Simulation summary

crystal	symmetry	functional	volume [Å³/atom]
ordered Ta0.5Nb0.5Tc	Fm-3m	r²SCAN	16
ordered Mg0.25Hg0.5Cd0.25Te	I-42m	HSE06+D3	33
Hf8Sn(CN2)3N10	P-3m1	r2SCANh	13
Sc5Sb3S	P63/mcm	r2SCAN+rVV10	21
Fr3As2Cl9	Pnma	r²SCAN	32
HgInPSe	Pmn21	r²SCAN	27
thallium selenide Tl2Se	P-3m1	rev-vdW-DF2	33
SrSb2F12	P-4m2	HSE06+D3	17